Formula; Symmetry; Theory; Cell volume per atom [Å3/atom]
Gd2BeB2O7; P-42_1m; r2SCAN; 10.0
PbIn4Te3; I4/mcm; r2SCAN+rVV10; 30.5
Nb3WB4; Amm2; r2SCAN; 11.1
Rb2Cu2ZrTe4; C222; r2SCAN+rVV10; 31.2
Lu15ScTi7GeO40; P1; r2SCANh; 13.8
CaSnN2; Fdd2; r2SCAN+rVV10; 14.6
zircon-type titanium orthosilicate; -; r2SCAN+U; 9.7
CaPd2As2; Pccn; r2SCAN; 19.0